r2SCAN+rVV10 predicts that C$_{4}$H$_{12}$Cl$_{4}$S$_{2}$Zr (Cc) has a V$_{zz}$(Zr) of 6.13 ×10²¹ V/m², a η$_{Q}$(Zr) of 0.43, a Zr quadrupolar coupling constant C$_{Q}$ (absolute value) of 26.1 MHz and a highest-frequency Zr NQR line of 7.56 MHz. r²SCAN gives C16H16O3 (P-1) a r2SCAN band gap before spin-orbit correction of 3.61 eV.